HfZrN2Br2, sheet, +3% uniaxial strain in its plane, at right angles to a shortest lattice vector; PBE; electron effective mass m*: 0.60 m_e
Pb2TiSnO6 in P4mm, +2.4% biaxial strain in the (110) plane; PBEsol; electron effective mass m*: 0.59 m_e
AgCuBr2 in P3m1, #156, +0.5% (0001) biaxial strain; PBE; electron effective mass m*: 0.15 m_e
YAl2GaN4 in Cmmm, #65; PBE (remark: doubtful); electron effective mass m*: 0.21 m_e
ScAl3O6 in R-3, #148; PBEsol (remark: doubtful); electron effective mass m*: 2.48 m_e
LiCoOSe in R3m, at 6 GPa; PBEsol; electron effective mass m*: 1.82 m_e
Zr2N2S in P63/mmc, +2.25% shear strain between [1-100] and [11-20]; r2SCAN; electron effective mass m*: 0.43 m_e
PbZrO3 in P4mm, #99; LDA; electron effective mass m*: 0.31 m_e
Y6ScGaN8 in R-3m; LDA (VWN) (remark: doubtful: the gap is so narrow that the bands may be inverted); electron effective mass m*: 0.23 m_e
AlH3 in R-3c, -1.6% biaxial strain in the (0001) plane; PBEsol; electron effective mass m*: 0.32 m_e
SnCSi2O8 in Immm, #71; PBEsol; electron effective mass m*: 0.37 m_e
Sn5ZnO6 in Pmm2, #25; PBE+D3(BJ); electron effective mass m*: 0.48 m_e
Mg2CdZnS4 in Cm, #8; LDA; electron effective mass m*: 0.19 m_e
Ge5Si in Imm2, #44, -0.5% (001) biaxial strain; PBEsol (remark: doubtful: the gap is so narrow that the bands may be inverted); electron effective mass m*: 0.12 m_e
Mo2Se3Te in P3m1, #156; PBE+D3(BJ); electron effective mass m*: 0.52 m_e
PbSnSSe in Amm2, #38, uniaxial ε_[100] = +1.6%, ε⊥ = 0; vdW-DF-C09 (remark: doubtful); electron effective mass m*: 0.13 m_e
ZrSn4S8Se2 in P3m1, #156, +1% (0001) biaxial strain; PBE+D3(BJ); electron effective mass m*: 0.59 m_e
AlGaO3 in R3c, #161, +1.2% (0001) biaxial strain; LDA; electron effective mass m*: 0.34 m_e
W2Mo2S3Se5 in Cm, #8, -1% (100) biaxial strain; PBE+D3(BJ) (remark: doubtful); electron effective mass m*: 0.48 m_e
In2AlAs3 in I-4m2, #119, -3.6% (110) biaxial strain, out-of-plane dimension fixed; PBE; electron effective mass m*: 0.04 m_e
HfNiSi in F-43m, #216; PW91; electron effective mass m*: 0.64 m_e
MgZnHgTe3 in Imm2, #44, +2% (001) biaxial strain, out-of-plane dimension fixed; PBEsol; electron effective mass m*: 0.06 m_e
TaNbV2O10 in P4, #75; PBEsol (remark: doubtful); electron effective mass m*: 0.94 m_e
Hf2N2O in Cm, #8, +4.5% [010]/[100] shear strain; PBE; electron effective mass m*: 1.23 m_e